Task: estimate the PBE0-D3(BJ)//ωB97X-D3(BJ) result for the Br⁻ + NH⁺ ion-pair channel of gas-phase NHBr under electron impact (remark: not checked against measurements; a ground state's spin is unsure).
Answer: thermochemical onset at 0 K 12.67 eV

Task: estimate the PBE0-D3(BJ)//ωB97X-D3(BJ) result for the gas-phase ion-pair formation e⁻ + SeH(OtBu) → SeH⁻ + OtBu⁺ (rearranged) + e⁻ (remark: not checked against measurements).
Answer: thermochemical onset at 0 K 5.93 eV

Task: estimate the RPBE//rev-vdW-DF2 result for the reaction CH3CHCH* → CH3CCH* + H* on Si-terminated Mo3Si(110).
Answer: Ea from the adsorbed reactant 0.87 eV

Task: estimate the transition-state theory on r²SCAN+rVV10 result for MoO2Br2 adsorbed on amorphous MoO3 with 4.1 OH per nm² (a model of molybdenum's native oxide) (1.46 nm² cell) (remark: not checked against measurements; one patch of a glass that a learned potential made).
Answer: activation energy for molecular desorption from the Arrhenius equation at 250 °C 0.85 eV, log10 of the desorption prefactor of the molecularly adsorbed species in s⁻¹ at 250 °C 17.7, lg(k_des/s⁻¹), molecular desorption, T = 150 °C 7.5, lg(k_des/s⁻¹), molecular desorption, T = 250 °C 9.5, lg(k_des/s⁻¹), molecular desorption, T = 350 °C 10.8 and lg(k_des/s⁻¹), molecular desorption, T = 450 °C 11.7

Q: What does r²SCAN+rVV10 give for the band of the symmetric Hf-O stretch of O bonded to two Hf (mixed with the skeletal bend at Hf bonded to three Cl and two O; one mode per cell) at the reacting site after the step Hf-O-H* + HfCl4 → Hf-O-HfCl3* + HCl (earlier: HfCl4 binds at O-H and loses Cl as HCl, then H2O replaces the grafted group's Cl with OH, releasing HCl (three times)) on low-cristobalite SiO2(101) (single-silanol coverage: 4.9 nm⁻²) (1.6 nm² supercell) (remark: the product may have lower forms)?
A: The mean bond length ⟨r⟩ of the stretching bonds is 1.956 Å and the longitudinal interatomic force constant (Cartesian IFC) of the bond is 17.5 eV/Å².

Task: estimate the r²SCAN on r²SCAN+rVV10 geometries result for reacted H2O2 (split into H2O (on Ir) and O (on Ir)) on bare Ir(111) surface (at a coverage of 0.98/nm²) (remark: other products may be lower).
Answer: work function with the adsorbate present 5.03 eV

Q: What does HSE06 on r²SCAN geometries give for Cu interstitial at the Lomer dislocation in Si [Fd-3m] (Burgers vector 1/2⟨110⟩, line along ⟨110⟩, glide plane (001), core structure: 5/7 ring, one defect per 15.4 Å of line) (remark: the same calculation in r2SCAN missed its lab check; the crystal between the cell's cores is strongly sheared)?
A: The Eb to the dislocation (q = +1, Eb > 0 attractive) is 0.22 eV, the Eb to the dislocation (q = 0, Eb > 0 attractive) is 0.54 eV and the Eb to the dislocation (q = -1, Eb > 0 attractive) is 0.88 eV.

Q: What does binary-encounter-Bethe (BEB) theory on Hartree-Fock orbitals with an ωB97M-V threshold give for gaseous Se(CF3)2 (name: bis(trifluoromethyl)selenium) (remark: not checked against measurements)?
A: The maximum total electron ionization cross section σ_max is 11.2 Å² and the electron energy at the peak of the ionisation cross section is 110 eV.